a T-phase (P42/nmc) HfO2 (101) film with 5 layers of metal ions and vacuum on both sides (indexed on a 3.6 × 3.6 × 5.2 Å cell, with 6 H2O taken up on each face per 45 Å² cell) was studied in LDA on r²SCAN+rVV10 geometries (remark: the same calculation in r2SCAN+rVV10 missed its lab check; the bare film is only metastable), where its average adsorption energy E_ads per H2O molecule, referenced to the clean slab (negative if favourable) equals -1.372 eV.
Within LDA on r²SCAN+rVV10 geometries, a T-phase (P42/nmc) Hf0.5Zr0.5O2 (112) film with 8 layers of metal ions and vacuum on both sides (indexed on a 3.6 × 3.6 × 5.2 Å cell, Hf and Zr in alternate planes, with 1 × (O replaced by 2 Cl) on each face per 37 Å² cell) (remark: not checked against measurements; it may have no barrier to the lower form; rough, as the bare film leaves this phase; only metastable) is found to have a reaction energy relative to the bare film per O replaced by 2 Cl, consuming HCl and releasing H2O (negative if favorable) of -2.248 eV.